At the r2SCAN+rVV10 shifted to the HSE06 gap level, ZnC<sub>8</sub>O<sub>4</sub>F<sub>4</sub>·4H<sub>2</sub>O in P-1, No. 2 shows a refractive index at 589 nm in a direction 44° from the a axis of 1.51, a refractive index at 589 nm in a direction 9° from the b axis of 1.78 and a RI at 589 nm (42° from the c axis) of 1.82.
At the r²SCAN level, LaAg<sub>2</sub>Au<sub>2</sub> in I4/mmm, No. 139 shows a width of the photon-energy range with hyperbolic dispersion of 0.00 eV and a mean imaginary part of the interband dielectric function from 800 to 2500 nm of 38.
According to r²SCAN, Pd<sub>7</sub>ZnP<sub>2</sub> in I4/mmm, No. 139 (remark: metallic, and in good metals electrons carry most of the heat) has a Wiedemann–Franz estimate of the electron thermal conductivity in PBEsol at 300 K of 47 W/m·K, a Pugh's ratio B/G of 3.28, a longitudinal sound velocity of 4.98 km/s, a v<sub>t</sub> of 2.32 km/s, a mean sound velocity v<sub>m</sub> of 2.61 km/s, a Debye temperature of 316 K and a theoretical minimum κ<sub>L</sub> of 0.88 W/m·K.
According to r²SCAN, Zr3Rh2Sn3 in P-62m has an electronic density of states N(E<sub>F</sub>) with SO coupling of 0.58 per eV per atom.